| formula | space group | case | method | remark | result |
|---|---|---|---|---|---|
| vacuum-separated HfO2 (001) slab containing 2 cation planes and constructed from the non-centrosymmetric orthorhombic structure (space group Pca2_1) | - | polar axis: c, in-plane lattice: relaxed, areas: as cut, surfaces: bare, face labels: by as-cut polarization | r2SCAN+rVV10 | not checked against measurements; the film left that phase as it relaxed, and what it became depends on the search | cation Bader charge averaged over cation layer 1 (layer 1 at the positive polar face) 2.58 e; cation Bader charge averaged over cation layer 2 (layer 1 at the positive polar face) 2.58 e |
| SiO2/Si3N4 | - | Si atom (bonded to 4 N at 1.67 to 1.82 Å; 3.1 Å from the defect's centre; 6.9 Å into the amorphous Si3N4 from the interface) at an N vacancy (charge +1; 4.6 Å into the amorphous Si3N4 from the interface) in a stack | PBEsol ΔSCF on HSE06 geometries | atoms' shifts narrowly missed their lab check; one small model of the interface; the frozen core made Si's shifts 12% too large in test molecules; not converged with the cell's size | ΔEB(Si 2p) relative to the same atom in the defect-free system 0.02 eV; initial-state Si 2p binding energy shift relative to the same atom in the defect-free structure 0.03 eV |
| [CeF(H2O)7]2+ (solvent: water) | - | distorted dodecahedral, doublet | ωB97M-V/SMD//B3LYP-D4 with no outer waters | - | ε_HOMO -8.796 eV; LUMO energy level (E_LUMO, potentially a diffuse state) 0.212 eV; implicit-solvent free energy of solvation -998.8 kJ/mol; dipole moment μ about the centre of mass 16.91 D |
| bare Ru(0001) | - | HfI4 adsorbed on a full inhibitor layer of pyridine (bound by pyridine → pyridine*; 2.5 per nm²), less one molecule per cell,, 1.57 nm² cell | transition-state theory on optB88-vdW//r2SCAN+rVV10 | not checked against measurements; the inhibitors move aside, over an unknown barrier; with estimated vibrations | Arrhenius E_des for intact molecular desorption at 250 °C 3.56 eV; log10 of the molecular desorption rate constant in s⁻¹ at 150 °C -23.9; log10 of the molecular desorption rate constant in s⁻¹ at 250 °C -15.8; log10 of the molecular desorption rate constant in s⁻¹ at 350 °C -10.3 |
| electron-induced heterolytic cleavage ReI5 → ReI4⁺ + I⁻ in the gas phase | - | - | PBE0-D3(BJ)//ωB97X-D3(BJ) | not checked against measurements | Eth (thermochemical, 0 K) 5.90 eV |
| B4C | No. 8 | Ta(i) | HSE | a lower state may be missing; spin-orbit coupling matters here, and is left out; less sure for a partly filled d or f shell; the host's gap may be too narrow; this method missed its lab check | ε(+1/+3) − Ev 0.90 eV; Ec − ε(+1/+3) 2.89 eV; ε(-1/+1) − Ev 2.32 eV; Ec − ε(-1/+1) 1.48 eV; ε(-3/-1) − Ev 3.06 eV; Ec − ε(-3/-1) 0.74 eV |
| amorphous In-Ga-Zn-O (In:Ga:Zn = 1:3:2) | - | Zn atom (neighbours O at 1.96, 1.97 and 1.98 Å; H at 1.69 Å; nearest metal Ga at 3.27 Å; 1.69 Å from the defect) at interstitial H (charge -1; as H on metal; nearest metals Zn at 1.7 Å, Zn at 2.1 Å, Ga at 2.5 Å, In at 3.2 Å and Zn at 3.4 Å) | LAK ΔSCF on r2SCAN geometries | not checked against measurements; a learned potential made the glass; usually not the lowest form at this charge; without the cell's charged background, about 0.2 eV higher per unit of positive charge | Zn 2p core-level shift (CLS) from the mean Zn binding energy in the pristine film -0.47 eV |
| slab of GaN(0001) passivated with OH on ¾ of its uppermost Ga atoms and H2O on the remaining ¼, at an added HCl coverage of 5.7 per nm² | - | lateral cell area of 1.05 nm² | RPBE//r2SCAN+rVV10 | a rebuilt layer, which a real surface needn't reach; the polar slab has an unscreened field; the starting surface has a lower form | vacuum level offset between the modified and unmodified surfaces (modified minus unmodified), referenced to the bulk-like region of the slab 0.71 eV |
| free-standing monolayer 1T-SnSe2 | - | - | rev-vdW-DF2 | - | computed forbidden energy gap 0.71 eV |
| Cl adatom on Si-terminated Mo3Si(110) | - | - | RPBE//rev-vdW-DF2 | the same calculation in rev-vdW-DF2 missed its lab check | adsorption energy E_ads (negative = bound) -2.87 eV; formation energy w.r.t. HCl(g) + H2(g) -0.67 eV |
| an O vacancy near the interface of SiO2 on the polar faces of 4H-SiC | - | 3.1 Å into the amorphous SiO2 from interface 1, the Si face, (0001), of 4H-SiC against SiO2, total charge 0, reaction: Si-Si + H2O → Si-OH + H-Si | r²SCAN | one path at one site in one model; a route with other bond changes is lower; more than one step, with one saddle converged; not checked against measurements | forward activation energy 3.03 eV; barrier height for the reverse reaction 3.92 eV |
| amorphous In-Ga-Zn oxide (In:Ga:Zn = 2:1:1) | - | Ga atom (with a share of the trapped electrons; neighbours O at 2.01, 2.04, 2.05 and 2.13 Å; nearest metal Zn at 2.69 Å; 1.56 Å from the defect) at an O vacancy (charge 0; the missing O was bonded to 2 Ga and 1 Zn; nearest metals Zn at 1.5 Å, Ga at 1.6 Å, Ga at 2.3 Å, Ga at 2.5 Å and Ga at 3.4 Å) | LAK on r2SCAN geometries | such values missed their lab check; a learned potential made the glass | ⁷¹Ga quadrupole coupling constant (C_Q) -13.8 MHz; electric field gradient asymmetry parameter 0.46 |